First-principles data

When C<sub>5</sub>Br<sub>8</sub>F<sub>4</sub>N<sub>2</sub>O (C2/c, No. 15) is calculated with rVV10, the mean atomic volume is 19.4 Å³ per atom.
We ran PET-OMat-S (machine-learned potential) on Ti<sub>3</sub>VCrN<sub>5</sub> (R3m, No. 160) (remark: without LO-TO splitting) and found that its highest phonon wavenumber at q = 0 (without LO–TO splitting) is 573 cm⁻¹.
When AsH<sub>4</sub>Br (P4/nmm, No. 129) (lattice fixed to that of PH<sub>4</sub>Br) is calculated with DD-RSH-CAM, the calculated direct band gap is 6.025 eV.
We ran r²SCAN on SrPtCuGe<sub>2</sub> (I-4m2, No. 119) and found that its mean atomic volume is 19.3 Å³ per atom.